First-principles data

Task: estimate the PBEsol result for Sr3CaPt4Ga2 (C2).
Answer: bulk modulus 77 GPa

Task: estimate the HSE06 result for CoPt3 (C2/m).
Answer: bulk modulus 227 GPa

Q: What does PBEsol give for KNbS3 (Amm2)?
A: The bulk modulus is 46 GPa.

Q: What does SevenNet-0 (machine-learned potential) give for K2PtSe2 (Cmc2_1)?
A: The bulk modulus is 25 GPa.

Task: estimate the PBEsol result for MoNiRu (P-6m2).
Answer: bulk modulus 280 GPa

Task: estimate the PBEsol result for CdZnIn4O8 (R3m).
Answer: bulk modulus 146 GPa

Task: estimate the HSE06 result for KCaClBr2 (Cmcm).
Answer: bulk modulus 20 GPa

Q: What does PBEsol give for BaHOAt (C2/m)?
A: The bulk modulus is 19 GPa.

Task: estimate the SG4 result for Al2GeS (I-42d).
Answer: bulk modulus 68 GPa

Task: estimate the PET-OMAD-S+D3(BJ) (machine-learned potential) result for Zn2Si2P2SbAs (C2).
Answer: bulk modulus 80 GPa

Q: What does HSE06 give for CrMoNi8 (P4/m)?
A: The bulk modulus is 242 GPa.

Q: What does SevenNet-l3i5 (machine-learned potential) give for Ca2Cd3Se4Te (Cm)?
A: The bulk modulus is 52 GPa.

Task: estimate the PBEsol result for HfV3Al2C2 (P3m1).
Answer: bulk modulus 169 GPa

Task: estimate the PBEsol result for HfTi2GeC4 (P3m1).
Answer: bulk modulus 164 GPa

Task: estimate the PBEsol result for YCd2SbO6 (R3).
Answer: bulk modulus 155 GPa

When Ru (P63/mmc) is measured, the bulk modulus is 320.8 GPa (300 K).
Task: estimate the r2SCAN result for ruthenium.
Answer: bulk modulus 341 GPa

Q: What does LDA+U give for LiAg3ZrSe4 (P-43m)?
A: The bulk modulus is 41 GPa.

Q: What does PBEsol give for HfPdNiGa (F-43m)?
A: The bulk modulus is 176 GPa.

Task: estimate the PBEsol result for LaScNi2Sn2 (P-3m1).
Answer: bulk modulus 96 GPa

Q: What does PET-MAD-S 1.6 (machine-learned potential) give for Pd2In2Sn (P-3m1)?
A: The bulk modulus is 82 GPa.

Task: estimate the PBEsol result for K2RbYI6 (R3).
Answer: bulk modulus 10 GPa

Task: estimate the PBEsol result for K2ThSnS4 (P2/m).
Answer: bulk modulus 40 GPa

Task: estimate the PBEsol result for Ge2BO3Br (P321).
Answer: bulk modulus 46 GPa

Q: What does MACE-MPA-0 (machine-learned potential) give for Ba3SrTa2S9 (P-3m1)?
A: The bulk modulus is 46 GPa.